{"formula": "disilicon tritelluride", "sg": "No. 162", "xc": "r2SCAN+rVV10", "heat of formation [eV atom⁻¹]": 0.01, "lab value": "Si2Te3 (P-31c): formation enthalpy -18.3 kcal/mol (mass spectrometry of vapour)"}
{"formula": "NbAu₃Zn₂", "sg": "No. 123", "xc": "BEEF-vdW", "heat of formation [eV atom⁻¹]": -0.15}
{"formula": "Sc₂CuAlO₅", "sg": "No. 156", "xc": "r2SCAN+rVV10", "heat of formation [eV atom⁻¹]": -2.84}
{"formula": "TiZrBi", "sg": "No. 129", "xc": "vdW-DF3-opt2", "heat of formation [eV atom⁻¹]": -0.16}
{"formula": "Ba3As2Sb", "sg": "P-62m", "xc": "SCAN", "remark": "doubtful: it includes the strain energy of another functional's geometry", "heat of formation [eV atom⁻¹]": -1.21}
{"formula": "SrCaNb₂O₆", "sg": "No. 31", "xc": "r2SCAN", "heat of formation [eV atom⁻¹]": -3.12}
{"formula": "Ca₂TaPbO₆", "sg": "No. 146", "xc": "MS-PBEl", "remark": "doubtful: it includes the strain energy of another functional's geometry", "heat of formation [eV atom⁻¹]": -2.38}
{"formula": "wurtzite-stannite Cu₂HgGeS₄", "xc": "MACE-MPA-0+D3(BJ) (machine-learned potential)", "heat of formation [eV atom⁻¹]": -0.36}
{"formula": "La₂Rh₄IrAs₃", "sg": "No. 115", "xc": "HSE06", "remark": "doubtful: it includes the strain energy of another functional's geometry", "heat of formation [eV atom⁻¹]": -0.96}
{"formula": "ZrMoCrN3", "sg": "Imm2", "xc": "RPA@r2SCAN", "remark": "doubtful: it includes the strain energy of another functional's geometry", "heat of formation [eV atom⁻¹]": -0.64}
{"formula": "CaCu₂Te₂", "sg": "No. 164", "xc": "r2SCAN", "heat of formation [eV atom⁻¹]": -0.73}
{"formula": "KInSe₂", "sg": "No. 122", "xc": "MS2", "remark": "doubtful: it includes the strain energy of another functional's geometry", "heat of formation [eV atom⁻¹]": -0.94}
{"formula": "Ni₂Se₃", "sg": "No. 11", "xc": "MACE-MPA-0 (machine-learned potential)", "heat of formation [eV atom⁻¹]": -0.28}
{"formula": "SnPbS₂", "sg": "No. 47", "xc": "PET-OMat-S (machine-learned potential)", "heat of formation [eV atom⁻¹]": -0.49}
{"formula": "UPTe", "sg": "No. 129", "xc": "PBEsol", "heat of formation [eV atom⁻¹]": -0.62}
{"formula": "Fe₆InSi", "sg": "No. 166", "xc": "SevenNet-l3i5 (machine-learned potential)", "heat of formation [eV atom⁻¹]": -0.09}
{"formula": "Hf₆Zn₄CdSi", "sg": "No. 65", "xc": "r2SCAN+SOC", "remark": "doubtful: it includes the strain energy of another functional's geometry", "heat of formation [eV atom⁻¹]": -0.20}
{"formula": "Zr₅Bi", "sg": "No. 65", "xc": "HSE06", "remark": "doubtful: it includes the strain energy of another functional's geometry", "heat of formation [eV atom⁻¹]": -0.17}
{"formula": "Ti₄MoGa", "sg": "No. 124", "xc": "r2SCAN+rVV10", "remark": "doubtful: it includes the strain energy of another functional's geometry", "heat of formation [eV atom⁻¹]": -0.07}
{"formula": "Y₃AgCd₂", "sg": "No. 164", "xc": "PBEsol", "heat of formation [eV atom⁻¹]": -0.36}
{"formula": "CoMn3", "sg": "P4/nmm", "xc": "SevenNet-0 (machine-learned potential)", "heat of formation [eV atom⁻¹]": -0.04}
{"formula": "Zr₃VSe₈", "sg": "No. 166", "xc": "LDA", "remark": "doubtful: it includes the strain energy of another functional's geometry", "heat of formation [eV atom⁻¹]": -1.08}
{"formula": "Pd₉Ni₂Se", "sg": "No. 123", "xc": "SOGGA11", "remark": "doubtful: it includes the strain energy of another functional's geometry", "heat of formation [eV atom⁻¹]": 0.01}
{"formula": "Zr₃B₂", "sg": "No. 127", "xc": "PBEsol", "heat of formation [eV atom⁻¹]": -0.50}